First-principles data

When a surface Hf atom (bonded to 6 O, and to O of the adsorbate; 1.2 Å below the adsorbate-free surface's top heavy atom) beside intact adsorbed HCOOH on pristine monoclinic HfO2(001) (θ = 0.95 nm⁻²) is calculated with r2SCAN on r2SCAN+rVV10 geometries (remark: the surface is metastable, as it has a lower form; at best metastable, as a reacted form is lower; a bond of the surface opens), the ground-state Bader charge of Hf is 2.64 e and the Hf Bader charge (core-hole state, incl. hole charge) is 2.79 e.